First-principles data

When the reaction HfCp(OMe)3 → Hf(C5H5)(OMe)2* + OMe* (HfCp(OMe)3 = (cyclopentadienyl)trimethoxohafnium) at a full inhibitor layer of bis(dimethylamino)dimethylsilane (bound by SiMe2(NMe2)2 → SiC4H12N* + C2H6N*; 1.3 per nm²) on W(110) (clean surface) (1.48 nm² cell) is calculated with r²SCAN+rVV10 (remark: not checked against measurements; the inhibitors move aside, over an unknown barrier), the reaction energy (from the separated reactants to the adsorbed products) is 0.72 eV.
We ran RPBE//rev-vdW-DF2 on the bond scission of adsorbed CH2CCHC that gives CHCCHC* and H* on rhodium (111) (remark: not checked against measurements) and found that its reaction energy (each species adsorbed separately) is 0.11 eV.
We ran rev-vdW-DF2 on r²SCAN+rVV10 geometries on the reaction Si-H + H2 → Si-H + H2 of one molecule with one Si-H bond in hydrogenated amorphous silicon nitride (a-SiN:H, 20 at.% H, Si44N62H26 supercell) (at one 1.48 Å bond picked as typical, with the attacked Si bonded to 1 H and 3 N, and the leaving H to 1 Si) (remark: the same calculation in r2SCAN+rVV10 missed its lab check on reaction energies; the glass is a bond-switching model; an exchange, so it measures only a rearrangement of the glass) and found that its reaction energy (from the free gas and the empty glass, with the by-product removed to the gas, negative if favourable) is 0.00 eV.
We ran r²SCAN+rVV10 on the reaction O-[C5H13O2Si]* + Hf(OtBu)4 → O-Hf(OtBu)3* + [C5H13O2Si]OtBu (Hf(OtBu)4 = tetrakis(tert-butoxo)hafnium) at a full inhibitor layer of trimethoxy(propyl)silane (bound by Si(nPr)(OMe)3 + H* → SiC5H13O2* + CH4O; 2.8 per nm²), less one molecule per cell, on non-crystalline SiO2 with 4.1 surface OH groups per square nanometer (1.45 nm² cell) (remark: not checked against measurements; one patch of a glass that a learned potential made; the slab has a lower form) and found that its reaction energy (from the separated reactants to the adsorbed products) is 0.33 eV.
When the reaction Al(Me-amd)(CH3)2* → Al(CH3)2* + Me-amd* on Ru(10-11) (Me-amd: N,N'-dimethylacetamidinate) is calculated with r²SCAN+rVV10//rev-vdW-DF2 (remark: this method puts whole depositions too far uphill), the reaction energy (each species adsorbed separately) is -0.21 eV.
We ran rev-vdW-DF2 on the reaction SiIOCH(CH3)2* → CH3CH(CH3)O* + SiI* on Si-terminated C54-TiSi2(111) (remark: not checked against measurements) and found that its reaction energy (each species adsorbed separately) is 0.15 eV.
We ran RPBE//rev-vdW-DF2 on the bond scission of adsorbed CH2CO that gives CH2C* and O* on iridium (111) (remark: not checked against measurements) and found that its reaction energy (each species adsorbed separately) is -0.15 eV.
We ran optB88-vdW//rev-vdW-DF2 on the reaction CH2CH* → CH2C* + H* on Ni/Si-terminated NiSi(010) (axes b < a < c) (remark: not checked against measurements) and found that its reaction energy (each species adsorbed separately) is -0.11 eV.
We ran optB88-vdW//r²SCAN+rVV10 on the reaction [C6H13S]* + Hf(NMe2)4 → NMe2* + [C6H13S]Hf(NMe2)3 (Hf(NMe2)4 = tetrakis(dimethylamido)hafnium) at a full inhibitor layer of hexanethiol (bound by HexSH + OH* → C6H13S* + H2O; 4.2 per nm²), less one molecule per cell, on non-crystalline HfO2 with 6.7 surface OH groups per square nanometer (1.19 nm² cell) (remark: not checked against measurements; one patch of a glass that a learned potential made; the separated products may be too high) and found that its reaction energy (from the separated reactants to the separated products) is 0.10 eV.
We ran RPBE//rev-vdW-DF2 on the reaction cyclo[CH(SiH3)CHCHCHCH]* → cyclo[CH(SiH2)CHCHCHCH]* + H* on Si-terminated tetragonal MoSi2(112) (remark: not checked against measurements; the surface itself rearranges) and found that its reaction energy (each species adsorbed separately) is -0.45 eV.
We ran HSE06-D3(BJ)//r²SCAN+rVV10 on the reaction EtOH → OEt* + H* (by O-H scission; EtOH = ethanol) on hydroxylated ZrO2(-111) in the monoclinic phase, with 4.5 bridging OH/nm² (1.33 nm² cell) (remark: not checked against measurements) and found that its reaction energy (from the separated reactants to the adsorbed products) is -1.17 eV.
When the reaction CO2* → CO* + O* on Al/Ni-terminated NiAl(110) precovered with 8.5 CO per nm² (0.94 nm² cell) is calculated with optB88-vdW//rev-vdW-DF2 (remark: not checked against measurements; the surface itself rearranges), the reaction energy (each species adsorbed separately) is -0.47 eV.
We ran optB88-vdW//rev-vdW-DF2 on the surface dissociation step Ti(NH3)F4* + * → Ti(NH2)F4* + H* on N/Ti-terminated TiN(100) (remark: this method puts whole depositions too far uphill) and found that its reaction energy (each species adsorbed separately) is 0.40 eV.
When the reaction Ti(N(CH3)2)3(Cp)* → Ti(N(CH3)2)2(Cp)* + N(CH3)2* on Al-terminated γ-TiAl(110) is calculated with optB88-vdW//rev-vdW-DF2 (remark: this method puts whole depositions too far uphill), the reaction energy (each species adsorbed separately) is -1.52 eV.
When the bond scission of adsorbed BF2 that gives BF* and F* on molybdenum (111) is calculated with rev-vdW-DF2 (remark: not checked against measurements), the reaction energy (each species adsorbed separately) is -0.37 eV.
When bond cleavage in Mo(NH)F3* yielding Mo(NH)F2* and F* on the Mo/N-terminated (001) facet of β-phase Mo2N is calculated with r²SCAN+rVV10//rev-vdW-DF2 (remark: this method puts whole depositions too far uphill), the reaction energy (each species adsorbed separately) is 0.50 eV.
We ran ωB97M-V//r²SCAN+rVV10 on the reaction [C2H3O2]* + Ru(PhEt)(Et-chd) → [C2H3O2]Ru(PhEt)* + Et-chd (Ru(PhEt)(Et-chd) = (1-ethyl-1,4-cyclohexadiene)(ethylbenzene)ruthenium) at a full inhibitor layer of acetic acid (bound by AcOH + NH2* → C2H3O2* + NH3; 4.3 per nm²) on amorphous Si3N4 with 4.3 NH2 and 4.3 NH per nm² (1.16 nm² cell) (remark: not checked against measurements; its edge-sharing tetrahedra may be unusually reactive; one patch of a glass that a learned potential made; the slab has a lower form) and found that its reaction energy (from the separated reactants to the separated products) is 2.00 eV.
We ran RPBE//rev-vdW-DF2 on the reaction Al(CH3)2Br* → Al(CH3)Br* + CH3* on Al/Sc-terminated Al3Sc(111) (remark: this method puts whole depositions too far uphill) and found that its reaction energy (each species adsorbed separately) is -0.08 eV.
When the reaction Al-O + H2O → Al-OH + H-O of one molecule with one Al-O bond in glassy HfAl2O5 (at one 1.73 Å bond picked for a low transition state and for a low product, with the attacked Al bonded to 4 O, and the leaving O to 3 Al at angles of 116° and 125° to the bond) is calculated with PBE0-D3(BJ) on r²SCAN+rVV10 geometries (remark: the same calculation in r2SCAN+rVV10 missed its lab check on reaction energies; a learned potential made the glass; other bonds change too; the search is unsure in glasses with a metal; the molecule falls apart with next to no barrier; the attacked bond doesn't fully break), the reaction energy (from the free gas and the empty glass, negative if favourable) is -0.87 eV.
We ran optB88-vdW//rev-vdW-DF2 on H2* + O* → OH* + H* on Mo3Si (110), Si-terminated surface (remark: not checked against measurements) and found that its reaction energy (each species adsorbed separately) is 0.20 eV.
When the reaction HfCl4 → HfCl3* + Cl* at a full inhibitor layer of aniline (bound by aniline + OH* → C6H6N* + H2O; 4.2 per nm²), less one molecule per cell, on OH-covered Cu2O(100) (5.6 bridging OH per nm²), a model for native Cu oxide (1.43 nm² cell) is calculated with optB88-vdW//r²SCAN+rVV10 (remark: not checked against measurements), the reaction energy (from the separated reactants to the adsorbed products) is -1.81 eV.
When the reaction H* + H* → H2(g) (recombinative desorption) at neighbouring atoms of two dimers in one row (Si-H and Ge-H) on Si0.75Ge0.25(001) 2×1, H-covered, strained to Si, −1.0% (2.36 nm² cell) is calculated with HSE06-D3(BJ)//r²SCAN+rVV10 (remark: not checked against measurements; one random arrangement of the alloy), the reaction energy (to the separated products) is 2.09 eV, the reaction energy (to the adsorbed products, before desorption) is 2.01 eV and the desorption energy of the gaseous product is 0.08 eV.
When the loss of Cl from Al(N(CH3)2)Cl* to form Al(N(CH3)2)* and Cl* on the mixed Al/Co termination of CoAl(110) is calculated with optB88-vdW//rev-vdW-DF2 (remark: this method puts whole depositions too far uphill), the reaction energy (each species adsorbed separately) is 0.15 eV.
We ran rev-vdW-DF2//r²SCAN+rVV10 on the reaction Sb (adatom) + As (top layer) → Sb (top layer) + As (adatom) (an adatom's exchange into the top layer) on clean (110) face of GaAs (1.35 nm² cell) (remark: not checked against measurements) and found that its reaction energy is 0.51 eV.